First-principles data

DFT (r2SCAN) gives the hexagonal SnNi2(11-20) surface (P63/mmc, #194) (8.5 Å film) a work function of 4.73 eV.